formula  symmetry  system  functional  volume [Å³ per atom]
BaPdGe  P213  -  r2SCAN meta-GGA  26.3
Ag2CuCa3  No. 62  -  r2SCAN+rVV10  25.6
Al16Co8B  No. 216  treated as non-magnetic  r2SCAN meta-GGA  12.9
Sn5AuSe4  No. 139  -  r2SCAN+rVV10  25.6
Sn4RuMn  No. 97  -  r2SCAN meta-GGA  20.0
Ca4NF5  No. 71  -  HSE06 hybrid DFT  15.1
V8N  No. 136  -  r2SCAN meta-GGA  12.4
Gd2Cu2Tl  Cmmm  -  r2SCAN meta-GGA  22.0